Computed values

Task: estimate the PET-MAD-S 1.6 (machine-learned potential) result for Ca6Si2NF (Fm-3m, no. 225).
Answer: arithmetic mean of the Voigt and Reuss shear moduli 45.92 GPa, isotropic Young's modulus in the Voigt–Reuss–Hill (VRH) scheme 105.8 GPa, stiffness matrix element C11 114.6 GPa, stiffness matrix element C12 18.74 GPa, stiffness matrix element C44 44.63 GPa and frequency of the highest optical mode at Γ in the computed cell 477.4 1/cm

Task: estimate the GGA-PBEsol result for RbNbI6 (R-3, no. 148).
Answer: arithmetic mean of the Voigt and Reuss shear moduli 4.16 GPa, isotropic Young's modulus in the Voigt–Reuss–Hill (VRH) scheme 11.10 GPa, stiffness matrix element C11 14.92 GPa, stiffness matrix element C12 7.11 GPa, stiffness matrix element C13 9.48 GPa and stiffness matrix element C33 22.30 GPa

Task: estimate the HSE result for Ga2Te5 (I4/m).
Answer: arithmetic mean of the Voigt and Reuss shear moduli 16.55 GPa, isotropic Young's modulus in the Voigt–Reuss–Hill (VRH) scheme 36.76 GPa, stiffness matrix element C11 38.43 GPa, stiffness matrix element C12 -6.59 GPa, stiffness matrix element C13 6.73 GPa and stiffness matrix element C33 61.24 GPa

Task: estimate the PET-OMat-S (machine-learned potential) result for Sc3CoCu2 (P4/mmm, no. 123).
Answer: arithmetic mean of the Voigt and Reuss shear moduli 40.08 GPa, isotropic Young's modulus in the Voigt–Reuss–Hill (VRH) scheme 105.6 GPa, stiffness matrix element C11 138.6 GPa, stiffness matrix element C12 73.91 GPa, stiffness matrix element C13 77.84 GPa and stiffness matrix element C33 132.2 GPa

Q: What does GGA-PBEsol give for RbF2 (I4/mmm, no. 139)?
A: The arithmetic mean of the Voigt and Reuss shear moduli is 11.69 GPa, the isotropic Young's modulus in the Voigt–Reuss–Hill (VRH) scheme is 29.81 GPa, the stiffness matrix element C11 is 36.71 GPa, the stiffness matrix element C12 is 17.76 GPa, the stiffness matrix element C13 is 9.77 GPa and the stiffness matrix element C33 is 50.50 GPa.

Q: What does PET-OMat-S+D3(BJ) (machine-learned potential) give for CsNaPtAs2 (Cmcm) (remark: doubtful: it relaxed to a cell whose proportions differ from the given one's by over 8%)?
A: The arithmetic mean of the Voigt and Reuss shear moduli is 17.09 GPa, the isotropic Young's modulus in the Voigt–Reuss–Hill (VRH) scheme is 42.25 GPa, the Hill-averaged Poisson ratio is 0.236, the polycrystalline longitudinal sound velocity is 2.764 km s⁻¹, the transverse acoustic velocity v_T in polycrystalline form is 1.625 km s⁻¹ and the Debye temperature derived from elastic moduli is 181.7 K.

Task: estimate the SevenNet-0 (machine-learned potential) result for Cu2CdSiO4 (Pmn21).
Answer: arithmetic mean of the Voigt and Reuss shear moduli 23.80 GPa, isotropic Young's modulus in the Voigt–Reuss–Hill (VRH) scheme 65.98 GPa, frequency of the highest optical mode at Γ in the computed cell 858.1 1/cm, Hill-averaged Poisson ratio 0.386, polycrystalline longitudinal sound velocity 4.816 km s⁻¹ and transverse acoustic velocity v_T in polycrystalline form 2.075 km s⁻¹

Task: estimate the PET-OMat-S+D3(BJ) (machine-learned potential) result for Al4Se4TeS (Pmm2, no. 25).
Answer: arithmetic mean of the Voigt and Reuss shear moduli 19.57 GPa, isotropic Young's modulus in the Voigt–Reuss–Hill (VRH) scheme 47.35 GPa, frequency of the highest optical mode at Γ in the computed cell 475.5 1/cm, Hill-averaged Poisson ratio 0.210, polycrystalline longitudinal sound velocity 3.853 km s⁻¹ and transverse acoustic velocity v_T in polycrystalline form 2.336 km s⁻¹

Q: What does PET-OMat-S (machine-learned potential) give for Co5NiCu (R3m, no. 160)?
A: The arithmetic mean of the Voigt and Reuss shear moduli is 87.94 GPa, the isotropic Young's modulus in the Voigt–Reuss–Hill (VRH) scheme is 226.3 GPa, the stiffness matrix element C11 is 329.6 GPa, the stiffness matrix element C12 is 120.6 GPa, the stiffness matrix element C13 is 86.62 GPa and the stiffness matrix element C33 is 345.5 GPa.

Task: estimate the PET-MAD-S 1.6 (machine-learned potential) result for Sn4Hg2Se3Te3 (Pm).
Answer: arithmetic mean of the Voigt and Reuss shear moduli 12.09 GPa, isotropic Young's modulus in the Voigt–Reuss–Hill (VRH) scheme 32.66 GPa, frequency of the highest optical mode at Γ in the computed cell 184.5 1/cm, Hill-averaged Poisson ratio 0.351, polycrystalline longitudinal sound velocity 2.832 km s⁻¹ and transverse acoustic velocity v_T in polycrystalline form 1.358 km s⁻¹

Task: estimate the MACE-MPA-0 (machine-learned potential) result for TiRh3In2 (P4/mmm, no. 123).
Answer: arithmetic mean of the Voigt and Reuss shear moduli 36.92 GPa, isotropic Young's modulus in the Voigt–Reuss–Hill (VRH) scheme 101.4 GPa, stiffness matrix element C11 173.6 GPa, stiffness matrix element C12 132.4 GPa, stiffness matrix element C13 123.8 GPa and stiffness matrix element C33 131.5 GPa

Q: What does MACE-MPA-0 (machine-learned potential) give for Y8Ag2Ga (C2/m, no. 12)?
A: The arithmetic mean of the Voigt and Reuss shear moduli is 19.17 GPa, the isotropic Young's modulus in the Voigt–Reuss–Hill (VRH) scheme is 51.30 GPa, the Hill-averaged Poisson ratio is 0.338, the polycrystalline longitudinal sound velocity is 3.802 km s⁻¹, the transverse acoustic velocity v_T in polycrystalline form is 1.880 km s⁻¹ and the Debye temperature derived from elastic moduli is 207.5 K.

Q: What does SevenNet-l3i5 (machine-learned potential) give for Zr2Ni2Li (P4/mbm, no. 127)?
A: The arithmetic mean of the Voigt and Reuss shear moduli is 29.87 GPa, the isotropic Young's modulus in the Voigt–Reuss–Hill (VRH) scheme is 82.58 GPa, the stiffness matrix element C11 is 132.7 GPa, the stiffness matrix element C12 is 96.91 GPa, the stiffness matrix element C13 is 111.6 GPa and the stiffness matrix element C33 is 167.3 GPa.

Q: What does SOGGA give for Pt2AgS3 (P-3m1, no. 164)?
A: The arithmetic mean of the Voigt and Reuss shear moduli is 26.39 GPa, the isotropic Young's modulus in the Voigt–Reuss–Hill (VRH) scheme is 71.31 GPa, the stiffness matrix element C11 is 146.0 GPa, the stiffness matrix element C12 is 66.04 GPa, the stiffness matrix element C13 is 58.47 GPa and the stiffness matrix element C33 is 88.11 GPa.

Q: What does PET-OMat-S (machine-learned potential) give for Ti6In2N (Fm-3m)?
A: The arithmetic mean of the Voigt and Reuss shear moduli is 43.91 GPa, the isotropic Young's modulus in the Voigt–Reuss–Hill (VRH) scheme is 117.8 GPa, the stiffness matrix element C11 is 150.3 GPa, the stiffness matrix element C12 is 110.1 GPa, the stiffness matrix element C44 is 73.51 GPa and the Hill-averaged Poisson ratio is 0.341.

Task: estimate the SevenNet-0 (machine-learned potential) result for Ba4Zn2AsP3 (P1, no. 1).
Answer: arithmetic mean of the Voigt and Reuss shear moduli 13.24 GPa, isotropic Young's modulus in the Voigt–Reuss–Hill (VRH) scheme 34.58 GPa, frequency of the highest optical mode at Γ in the computed cell 245.1 1/cm, Hill-averaged Poisson ratio 0.306, polycrystalline longitudinal sound velocity 3.262 km s⁻¹ and transverse acoustic velocity v_T in polycrystalline form 1.724 km s⁻¹

Task: estimate the SevenNet-0 (machine-learned potential) result for Cu2ZnHfS4 (P-42m, no. 111).
Answer: arithmetic mean of the Voigt and Reuss shear moduli 19.31 GPa, isotropic Young's modulus in the Voigt–Reuss–Hill (VRH) scheme 53.10 GPa, stiffness matrix element C11 88.94 GPa, stiffness matrix element C12 66.47 GPa, stiffness matrix element C13 61.49 GPa and stiffness matrix element C33 81.94 GPa

Q: What does PET-OMat-S (machine-learned potential) give for Ag2GeSSe2 (Cmc21, no. 36)?
A: The arithmetic mean of the Voigt and Reuss shear moduli is 12.80 GPa, the isotropic Young's modulus in the Voigt–Reuss–Hill (VRH) scheme is 35.03 GPa, the Hill-averaged Poisson ratio is 0.368, the polycrystalline longitudinal sound velocity is 3.414 km s⁻¹, the transverse acoustic velocity v_T in polycrystalline form is 1.560 km s⁻¹ and the Debye temperature derived from elastic moduli is 178.6 K.

Task: estimate the PET-OMat-S (machine-learned potential) result for Co3Ag2PdSb6 (R-3, no. 148).
Answer: arithmetic mean of the Voigt and Reuss shear moduli 32.19 GPa, isotropic Young's modulus in the Voigt–Reuss–Hill (VRH) scheme 86.37 GPa, frequency of the highest optical mode at Γ in the computed cell 207.0 1/cm, mixing energy relative to CoPdSb2 and CoAgSb2 in the P-3m1 structure 7.480 meV per atom, Hill-averaged Poisson ratio 0.342 and polycrystalline longitudinal sound velocity 3.958 km s⁻¹

Q: What does PET-MAD-S 1.6 (machine-learned potential) give for CsHBr2 (I4/mcm, no. 140)?
A: The arithmetic mean of the Voigt and Reuss shear moduli is 5.86 GPa, the isotropic Young's modulus in the Voigt–Reuss–Hill (VRH) scheme is 15.00 GPa, the stiffness matrix element C11 is 19.80 GPa, the stiffness matrix element C12 is 9.51 GPa, the stiffness matrix element C13 is 7.78 GPa and the stiffness matrix element C33 is 14.47 GPa.

Task: estimate the MACE-MPA-0 (machine-learned potential) result for In3BNP3 (Cm).
Answer: arithmetic mean of the Voigt and Reuss shear moduli 21.87 GPa, isotropic Young's modulus in the Voigt–Reuss–Hill (VRH) scheme 59.04 GPa, frequency of the highest optical mode at Γ in the computed cell 662.5 1/cm, Hill-averaged Poisson ratio 0.350, polycrystalline longitudinal sound velocity 4.356 km s⁻¹ and transverse acoustic velocity v_T in polycrystalline form 2.092 km s⁻¹

Q: What does MACE-MPA-0 (machine-learned potential) give for Cr3Rh4 (C2/m, no. 12)?
A: The arithmetic mean of the Voigt and Reuss shear moduli is 100.1 GPa, the isotropic Young's modulus in the Voigt–Reuss–Hill (VRH) scheme is 254.0 GPa and the Hill-averaged Poisson ratio is 0.269.

Q: What does Stillinger-Weber (force field) give for Cd2Zn2Hg2S3Se3 (Cm, no. 8)?
A: The arithmetic mean of the Voigt and Reuss shear moduli is 28.12 GPa, the isotropic Young's modulus in the Voigt–Reuss–Hill (VRH) scheme is 73.40 GPa, the frequency of the highest optical mode at Γ in the computed cell is 416.8 1/cm, the mixing energy relative to Cd2Hg4S3Se3 and Cd2Zn4S3Se3 in the Cm structure is 7.850 meV per atom, the Hill-averaged Poisson ratio is 0.305 and the polycrystalline longitudinal sound velocity is 4.047 km s⁻¹.

Task: estimate the PET-OMat-S (machine-learned potential) result for CoMg3Zn5 (P-62m, no. 189).
Answer: arithmetic mean of the Voigt and Reuss shear moduli 31.20 GPa, isotropic Young's modulus in the Voigt–Reuss–Hill (VRH) scheme 80.41 GPa, stiffness matrix element C11 114.6 GPa, stiffness matrix element C12 51.43 GPa, stiffness matrix element C13 43.45 GPa and stiffness matrix element C33 78.26 GPa

Q: What does MACE-MPA-0 (machine-learned potential) give for GaAlBAs3 (Imm2)?
A: The arithmetic mean of the Voigt and Reuss shear moduli is 34.60 GPa, the isotropic Young's modulus in the Voigt–Reuss–Hill (VRH) scheme is 90.13 GPa, the Hill-averaged Poisson ratio is 0.302, the Vickers hardness (empirical model) is 5.224 GPa, the polycrystalline longitudinal sound velocity is 5.179 km s⁻¹ and the transverse acoustic velocity v_T in polycrystalline form is 2.756 km s⁻¹.

Q: What does PET-MAD-S 1.6 (machine-learned potential) give for Zr5Se4 (I4/m)?
A: The arithmetic mean of the Voigt and Reuss shear moduli is 41.60 GPa, the isotropic Young's modulus in the Voigt–Reuss–Hill (VRH) scheme is 105.3 GPa, the stiffness matrix element C11 is 122.0 GPa, the stiffness matrix element C12 is 54.79 GPa, the stiffness matrix element C13 is 45.58 GPa and the stiffness matrix element C33 is 138.0 GPa.

Task: estimate the SevenNet-l3i5 (machine-learned potential) result for Hf2TaIr (P4/mmm, no. 123) (remark: doubtful: it relaxed to a cell whose proportions differ from the given one's by over 8%).
Answer: arithmetic mean of the Voigt and Reuss shear moduli 24.79 GPa, isotropic Young's modulus in the Voigt–Reuss–Hill (VRH) scheme 71.01 GPa, stiffness matrix element C11 197.7 GPa, stiffness matrix element C12 173.4 GPa, stiffness matrix element C13 165.5 GPa and stiffness matrix element C33 177.9 GPa

Q: What does DFT-LDA give for Cd2ZnO3 (Imm2)?
A: The arithmetic mean of the Voigt and Reuss shear moduli is 19.93 GPa, the isotropic Young's modulus in the Voigt–Reuss–Hill (VRH) scheme is 56.96 GPa and the Hill-averaged Poisson ratio is 0.429.

Q: What does EAM (force field) give for ZrTi3Pt4Pd8 (I4/mmm, no. 139)?
A: The arithmetic mean of the Voigt and Reuss shear moduli is 34.74 GPa, the isotropic Young's modulus in the Voigt–Reuss–Hill (VRH) scheme is 97.80 GPa, the frequency of the highest optical mode at Γ in the computed cell is 242.9 1/cm, the mixing energy relative to ZrPtPd2 and TiPtPd2 in the P4/mmm structure is -8.248 meV per atom, the Hill-averaged Poisson ratio is 0.407 and the polycrystalline longitudinal sound velocity is 4.275 km s⁻¹.

Task: estimate the MACE-MPA-0 (machine-learned potential) result for CsRb2TaS2Se2 (Fmm2, no. 42).
Answer: arithmetic mean of the Voigt and Reuss shear moduli 5.99 GPa, isotropic Young's modulus in the Voigt–Reuss–Hill (VRH) scheme 15.79 GPa, frequency of the highest optical mode at Γ in the computed cell 410.7 1/cm, mixing energy relative to Rb3TaS2Se2 and Cs3TaS2Se2 in the Fmm2 structure -3.840 meV per atom, Hill-averaged Poisson ratio 0.319 and polycrystalline longitudinal sound velocity 2.378 km s⁻¹

Task: estimate the MACE-MPA-0 (machine-learned potential) result for Sc3CrS6 (R-3, no. 148).
Answer: arithmetic mean of the Voigt and Reuss shear moduli 41.89 GPa, isotropic Young's modulus in the Voigt–Reuss–Hill (VRH) scheme 102.3 GPa, stiffness matrix element C11 121.3 GPa, stiffness matrix element C12 37.16 GPa, stiffness matrix element C13 34.15 GPa and stiffness matrix element C33 100.8 GPa

Q: What does PET-OMat-S (machine-learned potential) give for Al3In2P3Sb2 (Imm2)?
A: The arithmetic mean of the Voigt and Reuss shear moduli is 32.36 GPa, the isotropic Young's modulus in the Voigt–Reuss–Hill (VRH) scheme is 81.93 GPa, the frequency of the highest optical mode at Γ in the computed cell is 417.8 1/cm, the mixing energy relative to In5P3Sb2 and Al5P3Sb2 in the Imm2 structure is 7.885 meV per atom, the Hill-averaged Poisson ratio is 0.266 and the Vickers hardness (empirical model) is 4.887 GPa.